{"formula": "amorphous InGaZnO4 (cooled at 270 K/ps)", "case": "O atom (bonded to 3 Ga; 2.92 Å from the defect) at an O vacancy (charge +2; the missing O was bonded to 1 In, 2 Ga and 1 Zn; nearest metals Ga at 2.1 Å, In at 2.2 Å, Ga at 2.3 Å, Zn at 2.4 Å and Ga at 3.6 Å)", "xc": "LAK on r2SCAN geometries", "remark": "such values missed their lab check; a learned potential made the glass", "quadrupole coupling C_Q of ¹⁷O [MHz]": 5.66}